| crystal | space group | theory | shortest interatomic distance involving Pt [Å] |
|---|---|---|---|
| monoclinic AlPt | C2/m, no. 12 | DFT-r2SCAN | 2.565 |